Calculated properties

crystal & space group & system & method & energy of formation [eV per atom] & observed \\
\hline
Na$_2$ZnSi$_2$O$_6$ & Fdd2 & - & DFT (r2SCAN) & -2.55 & - \\
perovskite LaTiO$_3$ & Pnma & - & r²SCAN+U & -3.58 & - \\
NbSe$_2$ & P6$_3$/mmc & - & vdW-DF-cx & -0.88 & - \\
Ba$_6$Mn$_5$O$_{16}$ & Cmce & - & r²SCAN+U & -2.59 & - \\
ZnBeGe2N4 & Pmn21 & - & hybrid DFT (HSE06) & -0.45 & - \\
Pd$_6$Ag$_2$S & Fm-3m & - & DFT (r2SCAN) & -0.17 & - \\
AgZr$_7$O$_{16}$ & P1 & - & PBE0 & -3.03 & - \\
Cs$_2$GeI$_4$ & I4/mmm & - & HSE06+D3 & -1.15 & - \\
KNbB$_2$O$_6$ & Pmn2$_1$ & - & HSE06+D3 & -2.59 & - \\
Ti$_2$NiSi$_2$ & C2/m & - & DFT (r2SCAN) & -0.81 & - \\
ZrS2 & Fd-3m & - & DFT (r2SCAN) & -1.78 & ZrS2 (hexagonal, P-3m1): formation enthalpy -577.4 kJ/mol (298 K) \\
Zr$_{10}$N$_2$H & P1 & no spin & DFT (r2SCAN) & -0.69 & - \\
Zr$_6$O & P-31m & no spin & DFT (r2SCAN) & -0.86 & - \\
monoclinic Cu2MgSiTe3S & Cm, monoclinic & - & hybrid DFT (HSE06) & -0.50 & - \\
SrIn2O4 & Pnma & - & hybrid DFT (HSE06) & -2.01 & - \\
KPrO$_2$ & R-3m & - & DFT (r2SCAN) & -2.79 & - \\
NiPd$_2$Te$_2$ & Ibam & - & r²SCAN+rVV10 & -0.31 & - \\
IrO$_3$ & R-3c & - & DFT (r2SCAN) & -0.59 & - \\
TiCo$_2$B$_4$ & Immm & - & DFT (r2SCAN) & -0.58 & - \\
Tl$_2$ZnSiTe$_4$ & I-42m & - & r²SCAN+rVV10 & -0.34 & - \\
AlTi$_2$O$_5$ & Cmcm & - & r²SCANh & -3.28 & - \\
PdAu6 & R-3m & - & DFT (PBEsol) & -0.02 & - \\
Sc6AsS4 & Cmcm & - & DFT (r2SCAN) & -1.83 & - \\
Sc$_3$SiTe$_2$ & C2/m & - & DFT (r2SCAN) & -1.19 & - \\